Calculated properties

1. InGaZnO$_4$ (amorphous), Zn atom (bonded to 5 O; 2.74 Å from the defect) at interstitial H (charge +1; as a hydroxyl; nearest metals Ga at 2.3 Å, Zn at 2.5 Å, Zn at 2.5 Å, In at 2.6 Å and Zn at 2.7 Å): LAK on r2SCAN geometries (remark: such values missed their lab check; a learned potential made the glass) ⁶⁷Zn C_Q -15.3 MHz